| Crystal | Case | Functional | Remark | Binding energy (positive if bound) relative to interstitial H 5.5 Å into the amorphous InGa3Zn2O8 (Fermi level at the VBM of amorphous InGa3Zn2O8) [eV] | Binding energy (positive if bound) relative to interstitial H 5.5 Å into the amorphous InGa3Zn2O8 (Fermi level at mid-gap of amorphous InGa3Zn2O8) [eV] | Binding energy (positive if bound) relative to interstitial H 5.5 Å into the amorphous InGa3Zn2O8 (Fermi level at the CBM of amorphous InGa3Zn2O8) [eV] |
|---|---|---|---|---|---|---|
| Al on Ga's site with added H near the interface of amorphous Al2O3 on amorphous InGa3Zn2O8 | 2.1 Å into the amorphous InGa3Zn2O8 from interface 1 | HSE06 | one site in one model; not checked against measurements | -0.07 | -0.07 | -0.07 |